DFT results

Task: estimate the r²SCAN result for BaLa2In2O7 (P42/mnm).
Answer: shear modulus G 56.2 GPa, elastic modulus 148 GPa, Poisson coefficient 0.32, calculated density 6.85 g cm⁻³, bulk modulus 135 GPa and universal anisotropic index 0.07